Computed values

LDA + Kubo-Greenwood on PBEsol geometries gives randomly distributed Mo_Ti substitutional defects in TiSi2 (space group Fddd) (36% of Ti sites, equivalent to 11.9 per 100 total lattice sites, no thermal vibrations, isotropic average) a residual (zero-temperature) resistivity of 105 μΩ cm and a residual electrical resistivity normalized by defect concentration of 8.8 μΩ cm per % of sites.